DFT-PBEsol run on ordered In₀.₂₅Ga₀.₂₅Al₀.₅N (I-42m, #121), neutral Al vacancy, 32 atoms per supercell finished: total magnetic moment per cell = 1 Bohr magnetons, highest spin moment of any atom = 0.188 Bohr magnetons